Simulation summary

r2SCAN gives Na3BeAlSi2O8 [P21212] a conduction-band density-of-states effective mass of 0.50 m0, an effective density of states in the conduction band at 300 K of 8.8e+18 cm⁻³, an E_CB2 − E_CB1 of 2.58 eV, a hole eff. mass of 5.0 m0, a DOS effective mass m*_DOS (holes) of 15 m0 and a hole effective density of states (Nv) at 300 K of 1.4e+21 cm⁻³. r2SCAN predicts that Y3NiAlS7 [P6_3] has an in-plane electron effective mass m*ab of 7.9 m0 and a conduction-band effective mass along c of 5.6 m0.